magnesium boron nitride [P4/mmm, No. 123], lead at the boron position (Pb_{B}), 1/8 substitution by r2SCAN meta-GGA => unit-cell edge length a 3.106 angstrom, unit cell dimension c 8.016 angstrom, average of the 2 shortest interatomic distances from the doping site 2.098 angstrom, atomic volume change ΔΩ/Ω_0 3.652 %
AgSe₃Sn₂Te [R-3m, No. 166] by r2SCAN meta-GGA => unit-cell edge length a 8.252 angstrom, unit cell dimension c 20.01 angstrom
HfNbNiSi₂ [C2/m, No. 12] by r2SCAN meta-GGA => unit-cell edge length a 9.493 angstrom, lattice constant b 3.820 angstrom, unit cell dimension c 9.280 angstrom
Ba₂O₆SnTi [Pmm2, No. 25], hydrogen at the oxygen position (H_{O}) (site 2 of 5), 4.17% H-doped by DFT (PBEsol) => unit-cell edge length a 4.066 angstrom, lattice constant b 8.090 angstrom, unit cell dimension c 4.065 angstrom, average of the 2 shortest interatomic distances from the doping site 2.121 angstrom, atomic volume change ΔΩ/Ω_0 0.039 %
Al₃PdSc₃Si₂ [P31m, No. 157], tin at the silicon position (Sn_{Si}), 1/6 substitution by r2SCAN meta-GGA => unit-cell edge length a 6.670 angstrom, unit cell dimension c 4.080 angstrom, average of the 9 shortest interatomic distances from the doping site 2.855 angstrom, atomic volume change ΔΩ/Ω_0 2.357 %
Al₃Ge₂La₃Rh [P31m, No. 157] by r2SCAN meta-GGA => unit-cell edge length a 7.297 angstrom, unit cell dimension c 4.404 angstrom
CHf₈N₄ [R-3m, No. 166], zirconium at the hafnium position (Zr_{Hf}) (3-fold site), 1/32 substitution by r2SCAN meta-GGA => unit-cell edge length a 6.419 angstrom, unit cell dimension c 15.78 angstrom, average of the 3 shortest interatomic distances from the doping site 2.283 angstrom, atomic volume change ΔΩ/Ω_0 0.145 %
Ba₂Bi₂Ca₂S [Fmmm, No. 69] by HSE06 hybrid DFT => unit-cell edge length a 5.290 angstrom, unit cell dimension c 18.25 angstrom, mass density 5.234 g/cc, average nearest-neighbour interatomic distance 3.039 angstrom, average nearest-neighbor distance for barium atoms 3.149 angstrom
ordered Si₀.₅Ge₀.₂₅Sn₀.₂₅ [P-3m1, No. 164], bismuth at the germanium position (Bi_{Ge}), 1/8 substitution by r2SCAN meta-GGA => unit-cell edge length a 4.126 angstrom, unit cell dimension c 13.45 angstrom, average of the 4 shortest interatomic distances from the doping site 2.705 angstrom, atomic volume change ΔΩ/Ω_0 2.407 %
BaCuLaS₃ [Pnma, No. 62], chlorine at the sulfur position (Cl_{S}) (site 1 of 3), 1/24 substitution by r2SCAN meta-GGA => unit-cell edge length a 11.38 angstrom, lattice constant b 4.234 angstrom, unit cell dimension c 11.85 angstrom, mean distance between the dopant and the closest atom 2.852 angstrom, atomic volume change ΔΩ/Ω_0 0.073 %
Al₂Ga₃In₂P₇ [R3m, No. 160] by HSE06 hybrid DFT => unit-cell edge length a 3.952 angstrom, unit cell dimension c 67.97 angstrom
monoclinic gallia, phosphorus at the gallium position (P_{Ga}) (6-fold site), 1/16 substitution by r2SCAN meta-GGA => unit-cell edge length a 12.39 angstrom, lattice constant b 3.051 angstrom, unit cell dimension c 5.821 angstrom, average of the 6 shortest interatomic distances from the doping site 2.150 angstrom, atomic volume change ΔΩ/Ω_0 2.186 %